formula  system  theory  remark  isotropic part of the ¹H hyperfine tensor [MHz]  ¹H HFCC (smallest-magnitude principal component) [MHz]  A<sub>mid</sub>(¹H) (hyperfine principal value of intermediate magnitude) [MHz]  ¹H HFCC (largest-magnitude principal component) [MHz]
InGaZnO<sub>4</sub> (amorphous, low density, 5.24 g/cm³)  H atom (neighbours Ga at 1.55 Å (which has 3 O); nearest O at 2.69 and 2.71 Å) at an O vacancy holding one H (charge 0; as H on metal; the missing O was bonded to 2 In and 1 Ga; nearest metals Ga at 2.0 Å, In at 2.3 Å, In at 2.9 Å, Ga at 3.0 Å and In at 3.5 Å)  r2SCAN  not checked against measurements; a learned potential made the glass; it may ionize in a larger cell; this form is never the stable one in HSE06  9.8  9.0  9.3  11.0